Simulation summary

| Crystal | Symmetry | System | Theory | Remark | Result |
|---|---|---|---|---|---|
| Hf2ZrO3 | No. 189 | - | r2SCAN | - | V/N 12.5 Å^3/atom |
| monoclinic wolframite-type CuWO4 | P2/c | - | r2SCAN+U | - | shear modulus μ 59 GPa; tensile modulus 156 GPa |
| Sc2ZnGa8 | P4/mmm | - | r2SCAN | - | calculated band gap 0.00 eV |
| ZnGaO(BO3) | Pnma | - | HSE06 | - | calculated band gap 4.64 eV |
| Nb2VB6 | R-3m | - | r2SCAN | - | V/N 8.9 Å^3/atom |
| Cu2MgGeTe4 | No. 121 | (001) slab | r2SCAN+rVV10 | may be polar | γ_surf 0.91 J/m^2 |
| NaCaLa2Rh4O12 | No. 6 | - | r2SCAN | - | ρ_calc 6.66 g cm⁻³; energy above the convex hull of competing phases 36 meV per atom; atomisation energy per atom 5.29 eV/atom; electronic density of states at the Fermi level N(EF) 0.27 per eV per atom |
| SrLu2O4 | No. 63 | - | r2SCAN | - | E_f -3.60 eV/atom |